Relaxed structures from a DFT study of the recoil ejection of Br from the surface of initially bare Cu(110), then modified (added Br: 1.4 per nm²)

They can include metastable forms, forms that only their symmetry keeps from distorting, and reference structures, such as a clean host or a free molecule. Many lattices were held, and may come from another functional. Learned potentials proposed many of the starting structures, and made any amorphous part.

A slab (1 Br and 64 Cu atoms), relaxed in r2SCAN with the first 24 atoms held:
65
Lattice="10.07 0 0 0 7.1206 0 0 0 24.8" pbc="T T F"
Cu 1.259 1.78 2
Cu 3.776 1.78 2
Cu 6.294 1.78 2
Cu 8.811 1.78 2
Cu 1.259 5.34 2
Cu 3.776 5.34 2
Cu 6.294 5.34 2
Cu 8.811 5.34 2
Cu 0 0 3.259
Cu 2.518 0 3.259
Cu 5.035 0 3.259
Cu 7.552 0 3.259
Cu 0 3.56 3.259
Cu 2.518 3.56 3.259
Cu 5.035 3.56 3.259
Cu 7.552 3.56 3.259
Cu 1.259 1.78 4.517
Cu 3.776 1.78 4.517
Cu 6.294 1.78 4.517
Cu 8.811 1.78 4.517
Cu 1.259 5.34 4.517
Cu 3.776 5.34 4.517
Cu 6.294 5.34 4.517
Cu 8.811 5.34 4.517
Cu 0.004 0 5.811
Cu 2.519 0 5.815
Cu 5.033 0 5.816
Cu 7.548 0 5.811
Cu 2.52 3.56 5.813
Cu 5.033 3.56 5.813
Cu 7.554 3.56 5.803
Cu 10.068 3.56 5.803
Cu 1.26 1.779 7.092
Cu 3.776 1.771 7.094
Cu 6.292 1.779 7.092
Cu 8.811 1.781 7.094
Cu 1.26 5.341 7.092
Cu 3.776 5.35 7.094
Cu 6.292 5.341 7.092
Cu 8.811 5.339 7.094
Cu 0 0 8.364
Cu 2.512 0 8.401
Cu 5.039 0 8.401
Cu 7.552 0 8.364
Cu 0.001 3.56 8.36
Cu 2.515 3.56 8.366
Cu 5.036 3.56 8.366
Cu 7.55 3.56 8.36
Cu 1.257 1.773 9.678
Cu 3.775 1.779 9.658
Cu 6.292 1.773 9.678
Cu 8.81 1.786 9.673
Cu 1.257 5.348 9.679
Cu 3.775 5.341 9.658
Cu 6.293 5.348 9.678
Cu 8.81 5.335 9.673
Cu 7.568 0 10.829
Cu 10.05 0 10.829
Cu 2.514 3.56 10.827
Cu 5.036 3.56 10.827
Cu 7.55 3.56 10.83
Cu 10.069 3.56 10.83
Cu 2.484 0 10.941
Cu 5.066 0 10.941
Br 3.774 0 12.942
